- O_i in amorphous InGaZnO4, at a site where it rests at charge 0 as a peroxide ion, with O bonded to Ga at 1.88 Å, Zn at 1.98 Å, and O bonded to Zn at 2.02 Å, In at 2.45 Å, Fermi level at the conduction band minimum, against ½O2: DFT (r2SCAN) (remark: a learned potential made the glass; not checked against measurements, and a related check on crystals missed; one site in one model; includes a lasting rearrangement of the glass) formation energy in charge state -2 -1.21 eV
- CH adsorbed on Si-terminated CoSi2(111): rev-vdW-DF2 (remark: this method missed its lab check) formation energy relative to CH4(g) and H2(g) 1.89 eV